Calculated properties

At the r2SCAN+U level, F5 Na2 Ni1 (#15) shows a number of electrons in occupied 3d states per Ni atom of 7.9, a band center ε_3d − E_VBM of occupied Ni states of -2.80 eV, a number of electrons in occupied 2p states per F atom of 5.7 and a band center ε_2p − E_VBM of occupied F states of -2.21 eV.
At the HSE06 level, Cl6 Cs2 Ga1 Np1 (#225) shows a calculated band gap Eg of 3.44 eV.
According to r2SCAN+rVV10, Ag1 I6 K1 Te1 (#149) has a number of electrons in occupied 3p states per K atom of 6.0, a band center ε_3p − E_VBM of occupied K states of -13.32 eV, a number of electrons in occupied 4d states per Ag atom of 9.9, a band center ε_4d − E_VBM of occupied Ag states of -2.56 eV, a number of electrons in occupied 5s states per Te atom of 2.0 and a band center ε_5s − E_VBM of occupied Te states of -11.82 eV.
At the r2SCAN level, Ga1 Mn1 (#166) shows a log-log slope of magnetic moment versus volume of 0.97 and a bulk modulus of 80.8 GPa.
According to r2SCAN, Ti5Tc4Cu (P4/mmm) has an orbital-resolved DOS at EF for Ti 3d (eV⁻¹ per Ti atom) of 0.68, an orbital-resolved DOS at EF for Tc 4d (eV⁻¹ per Tc atom) of 0.79 and an orbital-resolved DOS at EF for Cu 3d (eV⁻¹ per Cu atom) of 0.19.
According to r2SCAN, Au1 Nb1 Pd2 (#6) has an average Bader charge of Nb of 1.53 e, an average Bader charge of Pd of -0.44 e and an average Bader charge of Au of -0.64 e.
At the r2SCAN+rVV10 level, KLa2CuS4 (Cmcm) shows a bulk-to-shear modulus ratio of 1.94, a longitudinal sound velocity of 4.55 km s⁻¹, a transverse acoustic velocity of 2.51 km s⁻¹, a mean sound velocity vm of 2.80 km s⁻¹, a θ_Debye of 283 K and a lower limit of lattice thermal conductivity of 0.61 W m-1 K-1.
At the r2SCAN level, ScRhIn4Ga (P4/mmm) shows an imaginary part of the dielectric constant due to interband transitions at 0.5 eV of 39, an imaginary part of the dielectric constant due to interband transitions at 0.75 eV of 30, an imaginary part of the dielectric constant due to interband transitions at 1 eV of 28, an imaginary part of the dielectric constant due to interband transitions at 1.25 eV of 26, an imaginary part of the dielectric constant due to interband transitions at 1.5 eV of 34 and an imaginary part of the dielectric constant due to interband transitions at 2 eV of 24.
At the r2SCAN+rVV10 level, K3InCl6 (P21/c) shows a m* of holes at 10° from the c-axis of 2.8 m₀, an effective hole mass parallel to b of 4.4 m₀ and a m* of holes at 10° from the normal to (100) of 5.6 m₀.
According to r2SCAN+rVV10, Br6 Fr1 Pa1 (#166) has a Br NQCC (absolute value) of 55.9 MHz and a position of the highest-frequency peak in the bromine NQR spectrum of 28.9 MHz.
According to HSE06, pyrostilpnite (Ag3SbS3) has a calculated band gap Eg of 2.29 eV. When Ag3SbS3 (R3c) is measured, the band gap is 1.9 eV (approximate).
At the r2SCAN level, Ir1 Rh5 Sc2 (#55) shows a Fermi-level density of states of 0.88 per eV per atom.